With HSE06, we obtain for CaSrNaKI₆ (space group R3, No. 146) a theoretical minimum direct energy gap of 5.205 eV.

With optB88-vdW, we obtain for Cd₃In₄ (space group R3̄m, No. 166) (at 4.5 GPa) (remark: doubtful) a near-Fermi-level density of states (DOS, window half-width ≈ 0.2 eV) of 0.406 states/eV per atom.